Calculated properties

Compound & System & Functional & Remark & E_ads of the molecule (negative = bound) [eV] \\
\hline
clean (110) facet of W & (cyclopentadienyl)tris(dimethylamido)hafnium adsorbed on a full inhibitor layer of butyl(dimethylamino)dimethylsilane (bound by SiMe2(nBu)(NMe2) → SiC8H20N* + ½ H2; 2.0 per nm²), cell footprint 1.48 nm² & optB88-vdW//r2SCAN+rVV10 & not checked against measurements & -1.23 \\